Simulation summary

compound & space group & system & lab value & theory & result \\
\hline
Cd$_3$ZnS$_4$ & R-3m, No. 166 & - & - & DFT-r2SCAN & onset of strong absorption (10 per μm) 2.912 eV; reflectance at 589 nm 26.81 %; refractive index at 589 nm 3.147; extinction coefficient at 589 nm 0.031; refractive index at 193 nm 1.673; extinction coefficient at 193 nm 1.939 \\
MgAsP & C222 & - & - & DFT-r2SCAN & onset of strong absorption (10 per μm) 2.366 eV; reflectance at 589 nm 33.09 %; refractive index at 589 nm 3.701; extinction coefficient at 589 nm 0.159; refractive index at 193 nm 1.589; extinction coefficient at 193 nm 2.549 \\
Ge$_2$TeS$_3$ & C2, No. 5 & ε_[010] = +1%, uniaxial & - & DFT-HSE06 & onset of strong absorption (10 per μm) 3.214 eV; reflectance at 589 nm 19.56 %; refractive index at 589 nm 2.586; extinction coefficient at 589 nm 0.000; refractive index at 193 nm 2.030; extinction coefficient at 193 nm 1.749 \\
Na2CdBr4 & Cmmm & -2.25% uniaxial strain along [001] & - & rSCAN & onset of strong absorption (10 per μm) 4.722 eV; reflectance at 589 nm 9.092 %; refractive index at 589 nm 1.863; extinction coefficient at 589 nm 0.000; refractive index at 193 nm 2.323; extinction coefficient at 193 nm 0.432 \\
Cu2C2N2TeSe & P3m1 & - & - & DFT-PBEsol & onset of strong absorption (10 per μm) 2.721 eV; reflectance at 589 nm 21.32 %; refractive index at 589 nm 2.706; extinction coefficient at 589 nm 0.155; refractive index at 193 nm 1.744; extinction coefficient at 193 nm 1.181 \\
Hg3ZnS3Te & Pm & - & - & TASK & onset of strong absorption (10 per μm) 2.401 eV; reflectance at 589 nm 22.92 %; refractive index at 589 nm 2.781; extinction coefficient at 589 nm 0.369; refractive index at 193 nm 2.058; extinction coefficient at 193 nm 0.647 \\
BaLu$_2$PdO$_5$ & P4/mbm, No. 127 & fixed BaLa$_2$PdO$_5$ cell & - & DFT-PBEsol & onset of strong absorption (10 per μm) 2.909 eV; reflectance at 589 nm 20.23 %; refractive index at 589 nm 2.621; extinction coefficient at 589 nm 0.180; refractive index at 193 nm 2.043; extinction coefficient at 193 nm 1.187 \\
CaAgSb & Pnma, No. 62 & (001) plane strained biaxially by +1% & - & MVS & onset of strong absorption (10 per μm) 1.961 eV; reflectance at 589 nm 42.10 %; refractive index at 589 nm 4.529; extinction coefficient at 589 nm 0.848; refractive index at 193 nm 1.378; extinction coefficient at 193 nm 1.669 \\
SrO$_2$ (strontium peroxide) & Pnma, No. 62 & (001) plane strained biaxially by -0.8% & - & DFT-r2SCAN & onset of strong absorption (10 per μm) 6.618 eV; reflectance at 589 nm 6.912 %; refractive index at 589 nm 1.713; extinction coefficient at 589 nm 0.000; refractive index at 193 nm 1.929; extinction coefficient at 193 nm 0.132 \\
CsKGe2Sb2 & P3m1 & on the lattice of CsKGe2As2 & - & SCAN0 & onset of strong absorption (10 per μm) 2.883 eV; reflectance at 589 nm 28.84 %; refractive index at 589 nm 3.320; extinction coefficient at 589 nm 0.002; refractive index at 193 nm 1.699; extinction coefficient at 193 nm 2.542 \\
Ga$_5$H$_9$ & I4mm, No. 107 & under 1 GPa pressure & - & HSE06+D3 & onset of strong absorption (10 per μm) 3.664 eV; reflectance at 589 nm 13.62 %; refractive index at 589 nm 2.170; extinction coefficient at 589 nm 0.000; refractive index at 193 nm 1.849; extinction coefficient at 193 nm 1.369 \\
Li$_2$BiSbS$_2$Cl$_4$ & Amm2, No. 38 & - & - & DD-r2SCANH & onset of strong absorption (10 per μm) 4.240 eV; reflectance at 589 nm 16.91 %; refractive index at 589 nm 2.397; extinction coefficient at 589 nm 0.000; refractive index at 193 nm 2.258; extinction coefficient at 193 nm 2.198 \\
Ba$_2$BiTaO$_6$ & C2/m, No. 12 & ε_[001] = +1.5%, uniaxial & - & evGW0@PBEsol & onset of strong absorption (10 per μm) 4.281 eV; reflectance at 589 nm 14.88 %; refractive index at 589 nm 2.256; extinction coefficient at 589 nm 0.000; refractive index at 193 nm 2.647; extinction coefficient at 193 nm 1.461 \\
Ba$_3$ZnAs$_2$O & P4/mmm, No. 123 & - & - & mTASK & onset of strong absorption (10 per μm) 3.045 eV; reflectance at 589 nm 16.25 %; refractive index at 589 nm 2.350; extinction coefficient at 589 nm 0.003; refractive index at 193 nm 1.940; extinction coefficient at 193 nm 1.061 \\
In$_2$CaF$_4$ & I4/mmm, No. 139 & - & - & DFT-HSE06 & onset of strong absorption (10 per μm) 2.797 eV; reflectance at 589 nm 21.06 %; refractive index at 589 nm 2.696; extinction coefficient at 589 nm 0.000; refractive index at 193 nm 1.084; extinction coefficient at 193 nm 0.962 \\
SrO (strontium oxide) & P6$_3$/mmc, No. 194 & - & SrO (Fm-3m): refractive index 1.87 (average index) & MS0 & onset of strong absorption (10 per μm) 4.379 eV; reflectance at 589 nm 10.49 %; refractive index at 589 nm 1.958; extinction coefficient at 589 nm 0.000; refractive index at 193 nm 1.849; extinction coefficient at 193 nm 1.018 \\
Ge2C3 & C2/m & - & - & mBJ & onset of strong absorption (10 per μm) 2.731 eV; reflectance at 589 nm 30.84 %; refractive index at 589 nm 3.495; extinction coefficient at 589 nm 0.102; refractive index at 193 nm 2.988; extinction coefficient at 193 nm 2.451 \\
MgCdTe$_2$ & Amm2, No. 38 & uniaxial [010] strain of +3%, laterally clamped & - & DFT-PBEsol & onset of strong absorption (10 per μm) 2.403 eV; reflectance at 589 nm 27.33 %; refractive index at 589 nm 3.175; extinction coefficient at 589 nm 0.217; refractive index at 193 nm 1.122; extinction coefficient at 193 nm 2.381 \\
CaHF (calcium hydride fluoride) & F-43m, No. 216 & - & - & DSH & onset of strong absorption (10 per μm) 8.480 eV; reflectance at 589 nm 4.458 %; refractive index at 589 nm 1.535; extinction coefficient at 589 nm 0.000; refractive index at 193 nm 1.687; extinction coefficient at 193 nm 0.000 \\
SrCu2SiSe4 & I222 & - & - & DFT-r2SCAN & onset of strong absorption (10 per μm) 2.471 eV; reflectance at 589 nm 26.46 %; refractive index at 589 nm 3.111; extinction coefficient at 589 nm 0.150; refractive index at 193 nm 2.273; extinction coefficient at 193 nm 1.957 \\
cubic potassium niobate & - & ε_[001] = -0.5%, uniaxial & unstrained KNbO3 (Amm2): refractive index 2.3 & DFT-PBEsol & onset of strong absorption (10 per μm) 2.413 eV; reflectance at 589 nm 24.01 %; refractive index at 589 nm 2.921; extinction coefficient at 589 nm 0.024; refractive index at 193 nm 1.817 \\
Ag2AsOF5 & Imm2 & +1% biaxial strain in the (001) plane & - & DFT-PBEsol & onset of strong absorption (10 per μm) 4.986 eV; reflectance at 589 nm 6.913 %; refractive index at 589 nm 1.709; extinction coefficient at 589 nm 0.068; refractive index at 193 nm 1.816; extinction coefficient at 193 nm 0.475 \\
C5N4 & R3c & +3% biaxial strain in the (11-20) plane, other dimensions held & - & r2SCAN+D3(BJ) & onset of strong absorption (10 per μm) 6.510 eV; reflectance at 589 nm 7.075 %; refractive index at 589 nm 1.725; extinction coefficient at 589 nm 0.000; refractive index at 193 nm 2.572; extinction coefficient at 193 nm 0.099 \\
CaBiO$_3$ & R-3, No. 148 & - & - & r2SCAN+D3(BJ) & onset of strong absorption (10 per μm) 1.472 eV; reflectance at 589 nm 18.98 %; refractive index at 589 nm 1.563; extinction coefficient at 589 nm 1.071; refractive index at 193 nm 2.085; extinction coefficient at 193 nm 1.365 \\
BaIn$_4$O$_7$ & Pmmn, No. 59 & - & - & DFT-HSE06 & onset of strong absorption (10 per μm) 3.572 eV; reflectance at 589 nm 10.36 %; refractive index at 589 nm 1.949; extinction coefficient at 589 nm 0.000; refractive index at 193 nm 2.021; extinction coefficient at 193 nm 0.539 \\
SrN$_6$ & P2$_1$/m, No. 11 & - & - & OFR2 & onset of strong absorption (10 per μm) 4.285 eV; reflectance at 589 nm 13.69 %; refractive index at 589 nm 2.175; extinction coefficient at 589 nm 0.000; refractive index at 193 nm 0.488; extinction coefficient at 193 nm 1.659 \\
Ca$_6$W$_2$N$_6$O & R-3, No. 148 & - & - & mTASK & onset of strong absorption (10 per μm) 3.062 eV; reflectance at 589 nm 16.53 %; refractive index at 589 nm 2.370; extinction coefficient at 589 nm 0.000; refractive index at 193 nm 2.349; extinction coefficient at 193 nm 1.103 \\
Ag$_3$P$_{11}$ & Cm, No. 8 & - & - & DFT-PBEsol & onset of strong absorption (10 per μm) 1.653 eV; reflectance at 589 nm 43.22 %; refractive index at 589 nm 4.481; extinction coefficient at 589 nm 1.236; refractive index at 193 nm 1.643; extinction coefficient at 193 nm 2.294 \\
NaLiRaSnSe$_4$ & I-4, No. 82 & (001) plane strained biaxially by -2.4% & - & DFT-r2SCAN & onset of strong absorption (10 per μm) 3.011 eV; reflectance at 589 nm 18.95 %; refractive index at 589 nm 2.542; extinction coefficient at 589 nm 0.000; refractive index at 193 nm 1.965; extinction coefficient at 193 nm 1.699 \\
SrBi2O6 & P-31m & - & - & mBJ & onset of strong absorption (10 per μm) 3.274 eV; reflectance at 589 nm 11.63 %; refractive index at 589 nm 2.035; extinction coefficient at 589 nm 0.000; refractive index at 193 nm 1.935; extinction coefficient at 193 nm 0.658 \\
Ti-Co-Ir-Bi compound Ti4Co3IrBi4 & P-43m & - & - & DFT-r2SCAN & onset of strong absorption (10 per μm) 1.659 eV; reflectance at 589 nm 61.17 %; extinction coefficient at 589 nm 3.713; refractive index at 193 nm 1.592; extinction coefficient at 193 nm 2.207 \\
PbN3Cl & P21/m & - & - & LAK & onset of strong absorption (10 per μm) 3.478 eV; reflectance at 589 nm 17.06 %; refractive index at 589 nm 2.408; extinction coefficient at 589 nm 0.000; refractive index at 193 nm 1.828; extinction coefficient at 193 nm 1.480 \\